Calculated properties

DFT (PBEsol) gives Mg4GaNbO8 (F-43m, cubic) (remark: without LO-TO splitting) a highest optical phonon frequency at Γ of 821 1/cm.